GGA-PBE gives FeRuSc2O6 [Pmm2, no. 25] (remark: doubtful) a density of 4.401 g/cc, an average distance from each atom to its closest neighbor of 1.948 Å, a cell length a of 3.637 Å, a b-axis length of 7.329 Å, a c of 4.852 Å and a mean distance d_avg of the 8 nearest atoms from the Sc site of 2.467 Å.